a collision-limit estimate on PBE0-D3(BJ) gives the gas-phase reaction SnMe3Ph → SnMe3 + Ph (remark: not checked against measurements) an upper limit of log10 k∞ (k∞ in s⁻¹) at 200 °C of -16.6, an upper limit of log10 k∞ (k∞ in s⁻¹) at 300 °C of -10.4 and an upper limit of log10 k∞ (k∞ in s⁻¹) at 400 °C of -6.1.
a collision-limit estimate on r²SCAN-D4//PBE0-D3(BJ) gives the gas-phase reaction GaMe2(Me-amd) → GaMe(Me-amd) + Me (Me-amd: N,N'-dimethylacetamidinato) (remark: not checked against measurements) an upper limit of log10 k∞ (k∞ in s⁻¹) at 200 °C of -14.4, an upper limit of log10 k∞ (k∞ in s⁻¹) at 300 °C of -8.6 and an upper limit of log10 k∞ (k∞ in s⁻¹) at 400 °C of -4.6.
a collision-limit estimate on ωB97M-V//PBE0-D3(BJ) gives the gas-phase reaction ReCp(CO)3 → ReCp(CO)2 + CO (remark: not checked against measurements) an upper limit of log10 k∞ (k∞ in s⁻¹) at 200 °C of -12.7, an upper limit of log10 k∞ (k∞ in s⁻¹) at 300 °C of -7.4 and an upper limit of log10 k∞ (k∞ in s⁻¹) at 400 °C of -3.7.
a collision-limit estimate on PBE0-D3(BJ) predicts that the gas-phase reaction Si(hmds)(OMe)3 → Si(OMe)3 + hmds (hmds: bis(trimethylsilyl)amido) (remark: not checked against measurements) has an upper limit of log10 k∞ (k∞ in s⁻¹) at 200 °C of -31.7, an upper limit of log10 k∞ (k∞ in s⁻¹) at 300 °C of -22.4 and an upper limit of log10 k∞ (k∞ in s⁻¹) at 400 °C of -15.8.
a collision-limit estimate on ωB97M-V//PBE0-D3(BJ) predicts that the gas-phase reaction SeH(NEt2) → SeH + NEt2 (remark: not checked against measurements) has an upper limit of log10 k∞ (k∞ in s⁻¹) at 200 °C of -3.0, an upper limit of log10 k∞ (k∞ in s⁻¹) at 300 °C of 0.7 and an upper limit of log10 k∞ (k∞ in s⁻¹) at 400 °C of 3.2.
a collision-limit estimate on PBE0-D3(BJ) gives the gas-phase reaction In(NMe2)2 → In(NMe2) + NMe2 (remark: not checked against measurements; at the collision or kT/h limit) an upper limit of log10 k∞ (k∞ in s⁻¹) at 400 °C of 13.1.
a collision-limit estimate on PBE0-D3(BJ) predicts that the gas-phase reaction AlMe2Cl(NH2Me) → AlMe2Cl + MeNH2 (remark: not checked against measurements) has an upper limit of log10 k∞ (k∞ in s⁻¹) at 200 °C of 4.3, an upper limit of log10 k∞ (k∞ in s⁻¹) at 300 °C of 6.7 and an upper limit of log10 k∞ (k∞ in s⁻¹) at 400 °C of 8.3.
a collision-limit estimate on ωB97M(2)//PBE0-D3(BJ) gives the gas-phase reaction [SrEt2]2 → 2 SrEt2 (remark: not checked against measurements) an upper limit of log10 k∞ (k∞ in s⁻¹) at 200 °C of -8.2, an upper limit of log10 k∞ (k∞ in s⁻¹) at 300 °C of -3.5 and an upper limit of log10 k∞ (k∞ in s⁻¹) at 400 °C of -0.3.
a collision-limit estimate on PBE0-D3(BJ) predicts that the gas-phase reaction AlCl(OH)2 → AlCl(OH) + OH (remark: not checked against measurements) has an upper limit of log10 k∞ (k∞ in s⁻¹) at 200 °C of -38.1, an upper limit of log10 k∞ (k∞ in s⁻¹) at 300 °C of -28.3 and an upper limit of log10 k∞ (k∞ in s⁻¹) at 400 °C of -21.5.
a collision-limit estimate on PBE0-D3(BJ) predicts that the gas-phase reaction Hf(NMe2)3(OEt) → Hf(NMe2)2(OEt) + NMe2 (remark: not checked against measurements) has an upper limit of log10 k∞ (k∞ in s⁻¹) at 200 °C of -21.5, an upper limit of log10 k∞ (k∞ in s⁻¹) at 300 °C of -14.3 and an upper limit of log10 k∞ (k∞ in s⁻¹) at 400 °C of -9.3.
a collision-limit estimate on r²SCAN-D4//PBE0-D3(BJ) predicts that the gas-phase reaction GaEt → Ga + Et (remark: not checked against measurements) has an upper limit of log10 k∞ (k∞ in s⁻¹) at 200 °C of -7.3, an upper limit of log10 k∞ (k∞ in s⁻¹) at 300 °C of -3.1 and an upper limit of log10 k∞ (k∞ in s⁻¹) at 400 °C of -0.2.
a collision-limit estimate on ωB97M(2)//PBE0-D3(BJ) gives the gas-phase reaction NiCl2(cod) → NiCl(cod) + Cl (cod: 1,5-cyclooctadiene) (remark: not checked against measurements; far from the other functionals; a ground state's spin is unsure) an upper limit of log10 k∞ (k∞ in s⁻¹) at 200 °C of -5.0, an upper limit of log10 k∞ (k∞ in s⁻¹) at 300 °C of -1.2 and an upper limit of log10 k∞ (k∞ in s⁻¹) at 400 °C of 1.4.
a collision-limit estimate on PBE0-D3(BJ) gives the gas-phase reaction ScCl3(OH2) → ScCl3 + H2O (remark: not checked against measurements) an upper limit of log10 k∞ (k∞ in s⁻¹) at 200 °C of 3.5, an upper limit of log10 k∞ (k∞ in s⁻¹) at 300 °C of 5.7 and an upper limit of log10 k∞ (k∞ in s⁻¹) at 400 °C of 7.2.
a collision-limit estimate on CCSD(T)//PBE0-D3(BJ) predicts that the gas-phase reaction PtMe2(cod) → PtMe(cod) + Me (cod: 1,5-cyclooctadiene) (remark: not checked against measurements) has an upper limit of log10 k∞ (k∞ in s⁻¹) at 200 °C of -13.9, an upper limit of log10 k∞ (k∞ in s⁻¹) at 300 °C of -8.1 and an upper limit of log10 k∞ (k∞ in s⁻¹) at 400 °C of -4.1.
a collision-limit estimate on r²SCAN-D4//PBE0-D3(BJ) predicts that the gas-phase reaction MoCl5(NCO) → MoCl5 + NCO (remark: not checked against measurements) has an upper limit of log10 k∞ (k∞ in s⁻¹) at 200 °C of -2.6, an upper limit of log10 k∞ (k∞ in s⁻¹) at 300 °C of 1.2 and an upper limit of log10 k∞ (k∞ in s⁻¹) at 400 °C of 3.8.
a collision-limit estimate on ωB97M(2)//PBE0-D3(BJ) gives the gas-phase reaction [ZnMe(OiPr)]2 → 2 ZnMe(OiPr) (remark: not checked against measurements) an upper limit of log10 k∞ (k∞ in s⁻¹) at 200 °C of 2.0, an upper limit of log10 k∞ (k∞ in s⁻¹) at 300 °C of 5.0 and an upper limit of log10 k∞ (k∞ in s⁻¹) at 400 °C of 7.2.